First-principles data

Compound & Symmetry & Case & Method & Result \\
\hline
Sc$_2$Te$_{1.125}$Se$_{1.875}$ & Fddd, No. 70 & random-alloy phase & r2SCAN+rVV10 & mixing energy 21.1 meV atom⁻¹; regular-solution interaction parameter 0.150 eV per shared site; density ρ 4.87 g/cm3; volume in excess of the Vegard's law prediction 0.3 % \\
Cu$_2$Zn$_{0.917}$Mg$_{0.083}$SiSe$_4$ & Pmn2$_1$, No. 31 & random-alloy phase & r²SCAN & mixing energy 0.3 meV atom⁻¹; regular-solution interaction parameter 0.034 eV per shared site; density ρ 5.22 g/cm3; volume in excess of the Vegard's law prediction 0.0 % \\
In$_{0.378}$Al$_{0.622}$Sb & F$\bar{4}$3m, No. 216 & random-alloy phase & r2SCAN+rVV10 & mixing energy 6.1 meV atom⁻¹; regular-solution interaction parameter 0.052 eV per shared site; density ρ 4.86 g/cm3; volume in excess of the Vegard's law prediction -0.3 % \\
Sr$_{1.1}$Ba$_{1.9}$V$_2$O$_8$ & R$\bar{3}$m, No. 166 & random-alloy phase & r²SCAN & mixing energy 8.7 meV atom⁻¹; regular-solution interaction parameter 0.163 eV per shared site; density ρ 4.92 g/cm3; volume in excess of the Vegard's law prediction 0.4 % \\
Hf$_{0.952}$Cr$_{0.048}$Se$_2$ & P$\bar{3}$m1, No. 164 & random-alloy phase & r2SCAN+rVV10 & mixing energy 3.9 meV atom⁻¹; regular-solution interaction parameter 0.258 eV per shared site; total spin moment per atom 0.05 Bohr magnetons per atom; density ρ 7.34 g/cm3; volume in excess of the Vegard's law prediction -0.2 % \\
Be$_{0.375}$Zn$_{0.625}$SiN$_2$ & Pna2$_1$, No. 33 & random-alloy phase & r²SCAN & mixing energy 41.3 meV atom⁻¹; regular-solution interaction parameter 0.705 eV per shared site; density ρ 4.35 g/cm3; volume in excess of the Vegard's law prediction 0.6 % \\
Ge$_{0.5}$Ti$_{0.5}$O$_2$ & P4$_2$/mnm, No. 136 & random-alloy phase & r²SCAN & mixing energy 24.8 meV atom⁻¹; regular-solution interaction parameter 0.298 eV per shared site; density ρ 5.17 g/cm3; volume in excess of the Vegard's law prediction 0.3 % \\
Y$_5$Ge$_{0.75}$Sn$_{2.25}$ & P6$_3$/mcm, No. 193 & random-alloy phase & r²SCAN & mixing energy 10.7 meV atom⁻¹; regular-solution interaction parameter 0.153 eV per shared site; total spin moment per atom 0.05 Bohr magnetons per atom; density ρ 5.72 g/cm3; volume in excess of the Vegard's law prediction 0.1 % \\
Mn$_{0.733}$Zn$_{0.267}$Ni & Pm$\bar{3}$m, No. 221 & random-alloy phase & r²SCAN & mixing energy 2.8 meV atom⁻¹; regular-solution interaction parameter 0.028 eV per shared site; total spin moment per atom 1.79 Bohr magnetons per atom; density ρ 7.94 g/cm3; volume in excess of the Vegard's law prediction -0.4 % \\
Sr2V0.125Ti0.875O4 & I4/mmm & random alloy & r2SCAN+U & mixing energy -1.0 meV atom⁻¹; regular-solution interaction parameter -0.066 eV per shared site; total spin moment per atom 0.00 Bohr magnetons per atom; density ρ 5.02 g/cm3; volume in excess of the Vegard's law prediction 0.0 % \\
GdTi$_{0.5}$Sc$_{0.5}$O$_3$ & Pnma, No. 62 & random-alloy phase & r2SCAN+U & mixing energy 4.6 meV atom⁻¹; regular-solution interaction parameter 0.093 eV per shared site; total spin moment per atom 1.30 Bohr magnetons per atom; density ρ 6.86 g/cm3; volume in excess of the Vegard's law prediction 0.0 % \\
Co$_{0.25}$Ni$_{0.75}$Si & P2$_1$3, No. 198 & random-alloy phase & r²SCAN & mixing energy -17.4 meV atom⁻¹; regular-solution interaction parameter -0.186 eV per shared site; density ρ 6.61 g/cm3; volume in excess of the Vegard's law prediction -0.6 % \\